hexagonal RbCu2In9 (P6/mmm) by r²SCAN+rVV10 → energy of formation -0.08 eV/atom
rhombohedral CuCSO3F3 (R-3) by r²SCAN+rVV10 → energy of formation -1.32 eV/atom
monoclinic Ta2VSe2S4 (Cm) by r²SCAN+rVV10 → energy of formation -1.09 eV/atom
cubic Sc3MgN (Pm-3m) by DFT-r2SCAN → energy of formation -0.90 eV/atom
Hf2CoIn (Fm-3m) by r²SCAN+rVV10 → energy of formation -0.18 eV/atom
hexagonal MgRuB (P6_222) by r²SCAN+rVV10 → energy of formation -0.08 eV/atom
ZnHfO3 (R-3c) by PBE0 → energy of formation -2.73 eV/atom
rhombohedral LaCr8Ti7F48 (R-3) by r²SCAN+U → energy of formation -3.40 eV/atom
cubic Mg3Pt2In (Fd-3m) by DFT-r2SCAN → energy of formation -0.69 eV/atom
orthorhombic MgIn2GeN4 (Pmn2_1) by r²SCAN+rVV10 → energy of formation -0.46 eV/atom
orthorhombic Pr2CuS (Cmcm) by DFT-r2SCAN → energy of formation -1.21 eV/atom
δ′-LiAl3 (Pm-3m) by DFT-r2SCAN → energy of formation -0.08 eV/atom